AM05 gives Ba₂S₆SnW [Pmn2₁, #31] a calculated minimum direct band gap of 0.353 eV.

PET-OMat-S (machine-learned potential) gives C49 titanium disilicide an E_f of -0.56 eV/atom. Measurements on TiSi2 (orthorhombic, Fddd) find a formation enthalpy of -42.9 kcal/mol, or -0.62 eV/atom.